Computed values

| compound | case | functional | remark | shortest Zr-H bond length between adsorbate and surface [Å] | largest Zr-Cl bond length change upon adsorption [Å] |
|---|---|---|---|---|---|
| ZrCl4 adsorbed on Si0.5Ge0.5(100)-(2×1), with one H on each dimer atom | coverage 0.82 per nm², intact | r2SCAN+rVV10 | one random arrangement of the alloy | 2.35 | 0.023 |
| ZrCl4 on the Ge(100)-(2×1):H surface, one H on every dimer atom | undissociated, 0.78 molecules/nm² | r2SCAN+rVV10 | - | 2.35 | 0.025 |